Calculated properties

- Au2 Ca1 Ga2 Mg2 (R-3m): r2SCAN meta-GGA unscreened plasma energy of free electrons 5.74 eV, least unscreened plasma energy over polarisations 5.01 eV, lowest plasmon 12.51 eV, plasmonic quality −ε1/ε2 at 633 nm 1.2, sunlight absorbed by an opaque piece 34 %, daylight through a 10 nm film 50 %
- Cs2 Te3 V1 (Cmcm): r²SCAN+rVV10 mean electron mass 1.80 m_e
- Rb2Au2NpTe4 (C2/m): r²SCAN+rVV10 energy of formation -0.9 eV/atom
- Li2ReF6 (P42/mnm): r2SCAN meta-GGA volume 11 Å³/atom
- Cr2 Cu1 H1 O4 (P-6m2): r²SCAN+U mean Bader basin volume (Cu) 14.2 Å³, mean Bader basin volume (Cr) 7.7 Å³, mean Bader basin volume (O) 11.7 Å³, mean Bader basin volume (H) 1.2 Å³
- Al1 Cs1 O4 Ti1 (Imm2): r²SCAN + SOC valence spin splitting 0.00 meV, conduction spin splitting 0.00 meV
- La1 Li2 O2 Pu1 Se2 (P4mm): r2SCAN meta-GGA other spins edge below the valence band top 1.62 eV, other spins edge above the conduction band bottom 1.08 eV
- Ca2 Ge3 Pd2 (Cmcm): r2SCAN meta-GGA mean interband ε2 from 800 to 2500 nm 20